Calculated properties

compound & symmetry & theory & remark & result \\
\hline
Ba$_{2}$SrYSe$_{4}$ & P2/m & r2SCAN+rVV10 & - & 11 component of the elastic stiffness tensor in Voigt notation 89.1 GPa; 12 component of the elastic stiffness tensor in Voigt notation 25.9 GPa; 13 component of the elastic stiffness tensor in Voigt notation 38.2 GPa; 22 component of the elastic stiffness tensor in Voigt notation 88.1 GPa; 23 component of the elastic stiffness tensor in Voigt notation 39.4 GPa; 33 component of the elastic stiffness tensor in Voigt notation 84.0 GPa \\
La$_{4}$B$_{4}$Br$_{5}$ & C2/m & r2SCAN+rVV10 & - & 44 component of the elastic stiffness tensor in Voigt notation 23.5 GPa; 55 component of the elastic stiffness tensor in Voigt notation 9.8 GPa; 66 component of the elastic stiffness tensor in Voigt notation 14.3 GPa; 15 component of the elastic stiffness tensor in Voigt notation 4.6 GPa; 25 component of the elastic stiffness tensor in Voigt notation 6.6 GPa; 35 component of the elastic stiffness tensor in Voigt notation 11.0 GPa \\
TiV$_{2}$Mo$_{6}$ & C2/m & r2SCAN & - & 46 component of the elastic stiffness tensor in Voigt notation 28.3 GPa \\
Ni$_{2}$SnGe & Pbcm & r2SCAN & - & 11 component of the elastic stiffness tensor in Voigt notation 123 GPa; 12 component of the elastic stiffness tensor in Voigt notation 134 GPa; 13 component of the elastic stiffness tensor in Voigt notation 106 GPa; 22 component of the elastic stiffness tensor in Voigt notation 207 GPa; 23 component of the elastic stiffness tensor in Voigt notation 106 GPa; 33 component of the elastic stiffness tensor in Voigt notation 225 GPa \\
NiSn4 & Ccce & r2SCAN & - & 11 component of the elastic stiffness tensor in Voigt notation 128 GPa; 12 component of the elastic stiffness tensor in Voigt notation 43.9 GPa; 13 component of the elastic stiffness tensor in Voigt notation 40.7 GPa; 22 component of the elastic stiffness tensor in Voigt notation 72.2 GPa; 23 component of the elastic stiffness tensor in Voigt notation 35.6 GPa; 33 component of the elastic stiffness tensor in Voigt notation 125 GPa \\
MnPd$_{8}$Cu$_{2}$ & C2/m & r2SCAN & - & 44 component of the elastic stiffness tensor in Voigt notation 83.2 GPa; 55 component of the elastic stiffness tensor in Voigt notation 36.2 GPa; 66 component of the elastic stiffness tensor in Voigt notation 87.0 GPa; 15 component of the elastic stiffness tensor in Voigt notation -20.0 GPa; 25 component of the elastic stiffness tensor in Voigt notation 6.5 GPa; 35 component of the elastic stiffness tensor in Voigt notation 15.4 GPa \\
Ta4NiRh & I422 & r2SCAN & - & 11 component of the elastic stiffness tensor in Voigt notation 342 GPa; 12 component of the elastic stiffness tensor in Voigt notation 219 GPa; 13 component of the elastic stiffness tensor in Voigt notation 147 GPa; 33 component of the elastic stiffness tensor in Voigt notation 414 GPa; 44 component of the elastic stiffness tensor in Voigt notation 86.3 GPa; 66 component of the elastic stiffness tensor in Voigt notation 48.2 GPa \\
SrIrO$_{3}$ & Cmcm & r2SCAN & - & 44 component of the elastic stiffness tensor in Voigt notation 75.3 GPa; 55 component of the elastic stiffness tensor in Voigt notation 63.9 GPa; 66 component of the elastic stiffness tensor in Voigt notation 80.7 GPa \\
BaAl2GeO6 & C2/c & r2SCAN & - & 44 component of the elastic stiffness tensor in Voigt notation 36.5 GPa; 55 component of the elastic stiffness tensor in Voigt notation 42.1 GPa; 66 component of the elastic stiffness tensor in Voigt notation 45.2 GPa; 15 component of the elastic stiffness tensor in Voigt notation 9.6 GPa; 25 component of the elastic stiffness tensor in Voigt notation 3.1 GPa; 35 component of the elastic stiffness tensor in Voigt notation 4.4 GPa \\
TiTa$_{2}$V$_{2}$B$_{6}$ & Cmmm & r2SCAN & - & 44 component of the elastic stiffness tensor in Voigt notation 239 GPa; 55 component of the elastic stiffness tensor in Voigt notation 274 GPa; 66 component of the elastic stiffness tensor in Voigt notation 230 GPa \\
C$_{8}$H$_{10}$KNO$_{6}$S & P$\bar{1}$ & r2SCAN+rVV10 & - & 44 component of the elastic stiffness tensor in Voigt notation 4.9 GPa; 55 component of the elastic stiffness tensor in Voigt notation 9.3 GPa; 66 component of the elastic stiffness tensor in Voigt notation 5.2 GPa; 14 component of the elastic stiffness tensor in Voigt notation 2.5 GPa; 15 component of the elastic stiffness tensor in Voigt notation 1.7 GPa; 16 component of the elastic stiffness tensor in Voigt notation -0.5 GPa \\
La$_{3}$Fe$_{7}$Ga$_{2}$ & R$\bar{3}$m & r2SCAN & - & 11 component of the elastic stiffness tensor in Voigt notation 134 GPa; 12 component of the elastic stiffness tensor in Voigt notation 52.3 GPa; 13 component of the elastic stiffness tensor in Voigt notation 54.8 GPa; 33 component of the elastic stiffness tensor in Voigt notation 160 GPa; 44 component of the elastic stiffness tensor in Voigt notation 38.1 GPa; 14 component of the elastic stiffness tensor in Voigt notation 12.9 GPa \\
Zr3Cu4Ga4 & Immm & r2SCAN & - & 11 component of the elastic stiffness tensor in Voigt notation 230 GPa; 12 component of the elastic stiffness tensor in Voigt notation 109 GPa; 13 component of the elastic stiffness tensor in Voigt notation 73.0 GPa; 22 component of the elastic stiffness tensor in Voigt notation 201 GPa; 23 component of the elastic stiffness tensor in Voigt notation 85.8 GPa; 33 component of the elastic stiffness tensor in Voigt notation 251 GPa \\
Cu$_{2}$ZrTe$_{2}$S & C2/m & r2SCAN & - & 46 component of the elastic stiffness tensor in Voigt notation 1.4 GPa \\
Mg$_{2}$PdPt$_{5}$ & Pbam & r2SCAN & - & 44 component of the elastic stiffness tensor in Voigt notation 99.7 GPa; 55 component of the elastic stiffness tensor in Voigt notation 98.7 GPa; 66 component of the elastic stiffness tensor in Voigt notation 48.7 GPa \\
LiLa$_{2}$ReO$_{6}$ & P2$_{1}$/c & r2SCAN & - & 46 component of the elastic stiffness tensor in Voigt notation 0.9 GPa \\
Ag$_{8}$SeF$_{6}$ & R$\bar{3}$ & r2SCAN & elastically unstable & 15 component of the elastic stiffness tensor in Voigt notation -4.9 GPa \\
Y$_{2}$IrSi & P2$_{1}$/m & r2SCAN & - & 11 component of the elastic stiffness tensor in Voigt notation 141 GPa; 12 component of the elastic stiffness tensor in Voigt notation 90.6 GPa; 13 component of the elastic stiffness tensor in Voigt notation 72.0 GPa; 22 component of the elastic stiffness tensor in Voigt notation 128 GPa; 23 component of the elastic stiffness tensor in Voigt notation 78.9 GPa; 33 component of the elastic stiffness tensor in Voigt notation 125 GPa \\
orthorhombic SrTcO$_{3}$ & - & r2SCAN & - & 44 component of the elastic stiffness tensor in Voigt notation 80.1 GPa; 55 component of the elastic stiffness tensor in Voigt notation 83.3 GPa; 66 component of the elastic stiffness tensor in Voigt notation 69.7 GPa \\
TbS$_{2}$ & P2$_{1}$/c & r2SCAN & - & 11 component of the elastic stiffness tensor in Voigt notation 180 GPa; 12 component of the elastic stiffness tensor in Voigt notation 60.0 GPa; 13 component of the elastic stiffness tensor in Voigt notation 46.6 GPa; 22 component of the elastic stiffness tensor in Voigt notation 142 GPa; 23 component of the elastic stiffness tensor in Voigt notation 55.6 GPa; 33 component of the elastic stiffness tensor in Voigt notation 145 GPa \\
Mn$_{2}$Pt$_{5}$Cu & I4/mmm & r2SCAN & - & 11 component of the elastic stiffness tensor in Voigt notation 360 GPa; 12 component of the elastic stiffness tensor in Voigt notation 115 GPa; 13 component of the elastic stiffness tensor in Voigt notation 173 GPa; 33 component of the elastic stiffness tensor in Voigt notation 294 GPa; 44 component of the elastic stiffness tensor in Voigt notation 119 GPa; 66 component of the elastic stiffness tensor in Voigt notation 69.5 GPa \\
RbV$_{3}$O$_{8}$ & P2$_{1}$/m & r2SCAN & - & 44 component of the elastic stiffness tensor in Voigt notation 3.6 GPa; 55 component of the elastic stiffness tensor in Voigt notation 12.8 GPa; 66 component of the elastic stiffness tensor in Voigt notation 43.6 GPa; 15 component of the elastic stiffness tensor in Voigt notation 7.4 GPa; 25 component of the elastic stiffness tensor in Voigt notation 5.9 GPa; 35 component of the elastic stiffness tensor in Voigt notation 6.2 GPa \\
SmZn$_{2}$ & Imma & r2SCAN & - & 11 component of the elastic stiffness tensor in Voigt notation 142 GPa; 12 component of the elastic stiffness tensor in Voigt notation 36.7 GPa; 13 component of the elastic stiffness tensor in Voigt notation 50.5 GPa; 22 component of the elastic stiffness tensor in Voigt notation 103 GPa; 23 component of the elastic stiffness tensor in Voigt notation 43.4 GPa; 33 component of the elastic stiffness tensor in Voigt notation 78.6 GPa \\
Y$_{2}$Ag$_{3}$ScTe$_{6}$ & C2/m & r2SCAN+rVV10 & - & 46 component of the elastic stiffness tensor in Voigt notation 11.6 GPa \\
Ag2InAsS4 & P1 & r2SCAN & - & 45 component of the elastic stiffness tensor in Voigt notation -4.4 GPa; 46 component of the elastic stiffness tensor in Voigt notation -1.1 GPa; 56 component of the elastic stiffness tensor in Voigt notation -3.4 GPa \\
C24H38Cu4I6N4O4 & P-1 & r2SCAN+rVV10 & - & 24 component of the elastic stiffness tensor in Voigt notation -6.5 GPa; 25 component of the elastic stiffness tensor in Voigt notation 0.5 GPa; 26 component of the elastic stiffness tensor in Voigt notation -4.6 GPa; 34 component of the elastic stiffness tensor in Voigt notation -0.7 GPa; 35 component of the elastic stiffness tensor in Voigt notation -1.6 GPa; 36 component of the elastic stiffness tensor in Voigt notation -0.6 GPa \\
C$_{26}$H$_{6}$F$_{10}$N$_{2}$ & P$\bar{1}$ & r2SCAN+rVV10 & - & 44 component of the elastic stiffness tensor in Voigt notation 10.9 GPa; 55 component of the elastic stiffness tensor in Voigt notation 9.2 GPa; 66 component of the elastic stiffness tensor in Voigt notation 6.0 GPa; 14 component of the elastic stiffness tensor in Voigt notation 1.2 GPa; 15 component of the elastic stiffness tensor in Voigt notation 4.1 GPa; 16 component of the elastic stiffness tensor in Voigt notation -3.4 GPa \\
CaMgS2 & R-3m & r2SCAN & - & 11 component of the elastic stiffness tensor in Voigt notation 127 GPa; 12 component of the elastic stiffness tensor in Voigt notation 40.9 GPa; 13 component of the elastic stiffness tensor in Voigt notation 39.6 GPa; 33 component of the elastic stiffness tensor in Voigt notation 131 GPa; 44 component of the elastic stiffness tensor in Voigt notation 47.5 GPa; 14 component of the elastic stiffness tensor in Voigt notation 0.3 GPa \\
AgNb$_{2}$Se$_{4}$ & P3m1 & r2SCAN+rVV10 & - & 11 component of the elastic stiffness tensor in Voigt notation 131 GPa; 12 component of the elastic stiffness tensor in Voigt notation 30.4 GPa; 13 component of the elastic stiffness tensor in Voigt notation 26.6 GPa; 33 component of the elastic stiffness tensor in Voigt notation 91.1 GPa; 44 component of the elastic stiffness tensor in Voigt notation 10.7 GPa; 14 component of the elastic stiffness tensor in Voigt notation -0.6 GPa \\
AuY$_3$N & Cmcm & r2SCAN & - & 11 component of the elastic stiffness tensor in Voigt notation 167 GPa; 12 component of the elastic stiffness tensor in Voigt notation 62.8 GPa; 13 component of the elastic stiffness tensor in Voigt notation 65.4 GPa; 22 component of the elastic stiffness tensor in Voigt notation 146 GPa; 23 component of the elastic stiffness tensor in Voigt notation 64.8 GPa; 33 component of the elastic stiffness tensor in Voigt notation 142 GPa \\
ScRh4CuGa2 & P4/mmm & r2SCAN & - & 11 component of the elastic stiffness tensor in Voigt notation 321 GPa; 12 component of the elastic stiffness tensor in Voigt notation 118 GPa; 13 component of the elastic stiffness tensor in Voigt notation 151 GPa; 33 component of the elastic stiffness tensor in Voigt notation 291 GPa; 44 component of the elastic stiffness tensor in Voigt notation 97.1 GPa; 66 component of the elastic stiffness tensor in Voigt notation 66.7 GPa \\
KNdSiS$_{4}$ & P2$_{1}$ & r2SCAN+rVV10 & - & 11 component of the elastic stiffness tensor in Voigt notation 67.8 GPa; 12 component of the elastic stiffness tensor in Voigt notation 15.6 GPa; 13 component of the elastic stiffness tensor in Voigt notation 15.5 GPa; 22 component of the elastic stiffness tensor in Voigt notation 60.7 GPa; 23 component of the elastic stiffness tensor in Voigt notation 10.4 GPa; 33 component of the elastic stiffness tensor in Voigt notation 43.2 GPa \\